Calculated properties

compound & symmetry & system & theory & remark & ⁹¹Zr anisotropic hyperfine coupling constant b (A∥ = a + 2b) [MHz] \\
\hline
HfZrO4 & Pc & N on O's site, polar orthorhombic phase, Hf and Zr in alternate (001) planes, charge 0, spin 1/2, on the O site with 2 Hf and 1 Zr at a mean 2.11 Å, about C1 symmetry, nucleus: Zr with 6 O at 2.04 to 2.29 Å and 1 N at 2.20 Å, 2.2 Å from the atom with the most spin & r2SCAN on HSE06 geometries & this charge is never the stable one; the isotropic part lacks core polarization; in a test radical the isotropic part was over 25% off the all-electron value & -0.67 \\
monoclinic ZrO$_2$ & P2$_1$/c, #14 & C at an interstitial site, charge +3, spin 1/2, about C1 symmetry, nucleus: Zr with 7 O at 2.03 to 2.25 Å and 1 C at 2.65 Å, 2.65 Å from the atom with the most spin & DD-PBE0 on HSE06 geometries & this charge is never the stable one; the isotropic part lacks core polarization & 0.72 \\